compound & space group & system & functional & remark & result & measured \\
\hline
strontium dihydride & Fm-3m, no. 225 & (110) slab, 8.3 Å thick & WC & - & ionization potential 3.31 eV & - \\
Ga$_{3}$PAsSb & P3m1, no. 156 & - & DFT (LDA) & - & lattice constant a 4.024 Å; lattice constant c 9.881 Å & - \\
Fe$_{6}$PtNi & P4/mmm, no. 123 & - & DFT-PBE & - & lattice constant a 4.036 Å; lattice constant c 6.130 Å & - \\
MgSnO3 & R3m & under +2% of biaxial strain in the (0001) plane (on the ordered crystal's own axes) & DFT-HSE06 & - & theoretical widest gap near the Fermi level 0.955 eV; theoretical gap between filled and empty levels 0.955 eV & MgSnO3 (phase not stated): optical gap = 3.38 eV (film, direct allowed, spray-deposited from 1:1 Mg:Sn solution, annealed at 500 C, Tauc plot) \\
zincblende cuprous bromide & - & (110) slab, 10.1 Å thick & DFT-PBE & - & ionization potential 5.03 eV & - \\
Mn$_{3}$Ir & P6$_{3}$/mmc, no. 194 & - & DFT (LDA) & - & lattice constant a 5.070 Å; lattice constant c 3.961 Å; density 13.45 g/cm³; mean distance to the nearest neighbour 2.412 Å; shortest distance between two atoms 2.377 Å & Mn3Ir (L12 (AuCu3 type), Pm-3m): density = 11070 kg/m³, or 11.07 g/cm³ \\
ordered Ge$_{0.5}$Si$_{0.5}$O$_{2}$ & Cmmm, no. 65 & - & DFT-HSE06 & - & theoretical band gap 5.12 eV & - \\
ordered Ta$_{0.5}$Nb$_{0.5}$As$_{2}$ & Cm, no. 8 & (010) slab, 8.4 Å thick & DFT-HSE06 & - & theoretical band gap 0.00 eV & - \\
cubic VFeSb & - & neutral Fe vacancy defect (Va$_{\mathrm{Fe}}$), supercell of 24 atoms & DFT (LDA) & - & net spin moment of the cell 1.994 μB; largest spin moment on one atom 0.631 μB & - \\
InGe$_{2}$NbO$_{8}$ & I-4m2, no. 119 & - & DFT (LDA) & doubtful & hole mass (harmonic mean over directions) 2.697 m_e & - \\
GeSi$_{13}$ & Cm, no. 8 & neutral Ge-on-Si antisite (Ge$_{\mathrm{Si}}$) (site 4 of 13), 42-atom supercell, Si-rich conditions & DFT (LDA) & doubtful: it includes the strain energy of another functional's geometry & defect formation energy -0.06 eV & - \\
PbZnS$_{2}$ & P6$_{3}$mc, no. 186 & Pb-site Bi (Bi$_{\mathrm{Pb}}$), 1 of 8 replaced & rev-vdW-DF2 & - & substitution energy 1.04 eV & - \\
1T-SnSSe & - & sheet, 1L & revTPSS & doubtful & electron affinity 5.07 eV & - \\
HgSb$_{4}$ & P2$_{1}$/c, no. 14 & - & DFT-PBE & - & volume 34.5 Å³ per atom & - \\
LiBSe$_{2}$ & P3m1, no. 156 & (11-20) slab, 3.5 Å thick & DFT (LDA) & - & electron affinity 3.61 eV & - \\
alpha-quartz silicon dioxide & - & (0001) slab, 9.1 Å thick & HSE06@PBE & - & electron affinity 4.01 eV & SiO2 (amorphous): electron affinity = 0.9 eV (298 K) \\